Calculations on B-type scandium sesquioxide (C2/m) (ε_[001] = +0.75%, uniaxial) with rigid-ion Morse (force field) yield an energy relative to the unstrained cell of 0.654 meV/atom and a uniaxial stress, positive in tension of 2.413 GPa. Calculations on BaBrH<sub>3</sub>Sr (C2/m) with LDA yield a volume of 18 Å³ per atom. Calculations on BrK<sub>3</sub>O (Pm-3m) with r²SCAN yield a hole mass (harmonic mean over directions) of 1.360 m_e. With GGA-PBEsol, we obtain for KCu3O2 (P2) a formation energy of -0.6 eV per atom. Calculations on NaAlS2 (C2) with LDA yield a mean electron effective mass of 0.41 electron masses. Calculations on C<sub>2</sub>GaNiTi<sub>4</sub> (P-6m2) with HSE12s yield a volume of 13 Å³ per atom. Calculations on Ge5Si2C (P3m1) (+1.5% uniaxial strain along [11-20]) with HSE yield an energy relative to the unstrained cell of 1.975 meV/atom and a uniaxial stress, positive in tension of 2.182 GPa. With GGA-PBEsol, we obtain for Ag<sub>4</sub>Te<sub>4</sub>Ti (I-42m) (remark: without LO-TO splitting) a highest zone-center phonon frequency of 245 cm⁻¹.